half-Heusler LuAuSn, (110) surface plane, 4.7 Å thin film
functional: PBE
mean distance to the nearest neighbour: 2.793 Å
distance between the film's outermost nuclei: 2.609 Å
shortest distance between two atoms: 2.730 Å

PtPdSi2 (No. 26), (010) surface plane, 6.0 Å thin film
functional: PBEsol
density of states within about 0.2 eV of the Fermi level: 0.520 states/eV per atom

Y2Sc3N5 (No. 12), neutral nitrogen-on-scandium antisite defect (site 2 of 2), calculated in a cell of 30 atoms
functional: r²SCAN
computed widest gap near the Fermi level: 0.637 eV
computed gap between filled and empty levels: 0.637 eV

Nb6PtAu (Pm-3)
functional: PET-OMAD-S (machine-learned potential)
volume: 17 Å³/atom

ordered Hf0.5Zr0.5SnS4 (No. 6)
functional: rev-vdW-DF2
computed band gap: 0.8 eV

wurtzite SiC, (10-10) surface plane, 13.4 Å slab, dangling bonds saturated with H
functional: PBE+rVV10L
electron affinity: 2.4 eV

Sb2As2P3I3, 2D sheet
functional: PBE
energy of mixing from As4P3I3 and Sb4P3I3 as such sheets: -10.89 meV/atom

full-Heusler FeCo2In, (110) surface plane, 4.2 Å thin film
functional: PBEsol
net moment: 1.4 μB/atom